Simulation summary

The (010) surface of SnGe5 (P21/m) (4.1 Å film, hydrogen-capped) was studied in r2SCAN meta-GGA, where its electron affinity equals 3.02 eV.
Within DFT (PBEsol), a (010)-oriented surface of ordered CdS₀.₂Se₀.₄Te₀.₄ (Cm, no. 8) (slab thickness = 6.6 Å) is found to have an electron affinity of 3.99 eV.
The (0001) surface of Mg3V2O8 (R-3m) (4.6 Å film) was studied in DFT-LDA, where its electron affinity equals 3.72 eV.
A (001)-oriented surface of AgBS₂ (C2/c, no. 15) (slab thickness = 4.6 Å) was studied in HSEsol, where its electron affinity equals 3.53 eV.
A (100)-oriented surface of K₂TiF₅ (Immm, no. 71) (slab thickness = 9.9 Å) was studied in r2SCAN meta-GGA, where its electron affinity equals 1.65 eV.
Within DFT (PBEsol), the (010) surface of GaTaO4 (Pna21) (4.6 Å film) is found to have an electron affinity of 4.71 eV.
Within PBEsol+D3(BJ), a (100)-oriented surface of BaSiTe₃ (P1̄, no. 2) (slab thickness = 5.6 Å) is found to have an electron affinity of 3.60 eV.
Within r2SCAN meta-GGA, an atomically thin sheet of Sb₂S₃ is found to have an electron affinity of 4.08 eV.